single Ag impurity in porous organosilicate glass (SiCOH) with methyl groups numbering two-thirds of the Si atoms, q = +1, mean over supercells | DFT (r2SCAN) (remark: the glass is a bond-switching model) | Bader atomic charge of Ag at the migration starting point: 0.73 e | net spin moment at the start of migration: 0.0 Bohr magnetons | distance from Ag to its nearest atom at the start of migration: 2.25 angstrom | glass strain energy at the initial minimum of the migration path: 0.48 eV
cubic RuSi in Pm-3m, vacancy-mediated migration of silver, replacing ruthenium, with a ruthenium-site vacancy as its partner | DFT (r2SCAN) | QTAIM (Bader) net atomic charge of Ag at the saddle point: -0.22 e | transition-state silver magnetic moment: 0 Bohr magnetons | V_rel (saddle point): 8.9 Å³ | nearest silver-silicon distance at the transition state: 2.59 angstrom | nearest silver-ruthenium distance at the transition state: 2.86 angstrom
monoclinic HfO2 in P21/c, Ag on Hf's site, charge +1, atom: Ag with 6 O at 1.98 to 2.16 Å, part of the defect | DFT (r2SCAN) | Ag Bader charge q (ground state): 1.46 e
Cu in Fm-3m, cleavage through a sheet of Ag on Cu sites in the (111) plane, 2.01 Ag per nm² or 1 per 9 primitive cells of the plane, neutral cell, cut between atomic planes 2.06 Å apart, with Ag in the crystal before cleaving | DFT (r2SCAN) | net Bader charge of silver: -0.18 e | shortest Ag-Cu interatomic distance: 2.571 angstrom | elongation along the sheet normal: 0.06 angstrom